Simulation summary

RPBE//rev-vdW-DF2 run on reaction Hf(CH3O)(MeCp)2(CH3)(NH2)* → Hf(CH3O)(MeCp)2(CH3)(NH)* + H* on Hf/N-terminated HfN(100) (remark: this method puts whole depositions too far uphill) finished: reaction energy for separately adsorbed reactants and products = -0.44 eV